Calculated properties

A neutral S vacancy (site 2 of 3) in a sheet of Sb2S3 (30-atom cell) was studied in DFT-PBEsol, where its IP equals 4.76 eV.
The (11-20) surface plane of rhombohedral ordered Cd0.2Hg0.6Zn0.2Te [R3m] (slab thickness = 6.8 Å) was studied in DFT-PBEsol, where its IP equals 5.02 eV.
Within EAM (force field), the (110) surface plane of tetragonal Pt5Cu4 [I4/mmm] (slab thickness = 11.4 Å) is found to have a surface energy γ of 2.59 J/m².
Within hybrid DFT (HSE06), an Ir atom occupying an In lattice site (Ir_In) in pyrochlore indium disilicate (1/8 substitution) is found to have a computed maximum gap around the Fermi energy of 2.916 eV and a computed energy gap between occupied and unoccupied states of 2.916 eV.
Within DFT-PBEsol, ScNbB3 [Cmcm] is found to have a V/N of 10.3 Å^3/atom.
Within r²SCAN+D3(BJ), the (11-20) surface plane of hexagonal ordered CaZnSi0.5Ge0.5 [P-6m2] (slab thickness = 6.3 Å) is found to have an electronic DOS in a window of about ±0.2 eV centered on the Fermi energy of 0.472 states/eV per atom.
tetragonal Tl2PtCl4Br2 [I4/mmm] was studied in PET-MAD-S 1.6 (machine-learned potential) (remark: without LO-TO splitting), where its highest-frequency Γ mode without LO–TO splitting equals 317 cm⁻¹.
Within r²SCAN+SOC, an Au atom occupying a Cd lattice site (Au_Cd) (site 2 of 3) in monoclinic Cd5HgO6 [C2/m] (1/15 substitution) (remark: doubtful: it includes the strain energy of another functional's geometry) is found to have a substitutional energy of 3.23 eV.
The (11-20) surface plane of rhombohedral LaY4Se5 [R-3m] (slab thickness = 6.1 Å) was studied in r²SCAN+D3(BJ), where its E_vac − E_F equals 2.62 eV.
cubic ZrAu2Ga [Fm-3m] was studied in DFT (r2SCAN), where its unit-cell parameter a equals 6.621 Å, its ρ_calc equals 12.70 g/cm^3, its average nearest-neighbor distance equals 2.867 Å and its minimum nearest-neighbour distance equals 2.867 Å.
Within hybrid DFT (HSE06), a neutral Se-on-Cd antisite (site 2 of 3) in Cd3Zn2Se4Te [Cm] (30-atom cell, from the pure elements) (remark: doubtful: it includes the strain energy of another functional's geometry) is found to have an energy of formation of 3.14 eV.
A Ni atom occupying an Au lattice site (Ni_Au) (4-fold site) in monoclinic BaAu3Ge [C2/m] (1/18 substitution) was studied in DFT-PBEsol, where its substitutional energy equals 0.49 eV.
Within vdW-DF3-opt1, the (101) surface plane of tetragonal KRh2P2 [I4/mmm] (slab thickness = 7.4 Å) is found to have a computed E_g of 0.00 eV.
monoclinic ordered CsLiSe0.75S0.25 [Cm] was studied in hybrid DFT (HSE06) (remark: doubtful: the cell and its end members may not have kept one structure), where its mixing energy relative to CsLiSe and CsLiS in the Cmcm structure equals 1.016 meV atom⁻¹.
Within DFT-PBEsol, a Co atom occupying a Pt lattice site (Co_Pt) (site 1 of 2) in tetragonal CrPt3 [I4/mmm] (1/24 substitution) is found to have an electronic DOS in a window of about ±0.4 eV centered on the Fermi energy of 1.078 states/eV per atom, a spin polarization P close to the Fermi level of -5.91 %, a total magnetization of the cell of 2.944 μB and a highest spin magnetic moment among all atomic sites of 2.532 μB.
monoclinic PdPt3S8 [C2/m] was studied in hybrid DFT (HSE06), where its electronic DOS in a window of about ±0.4 eV centered on the Fermi energy equals 0.313 states/eV per atom.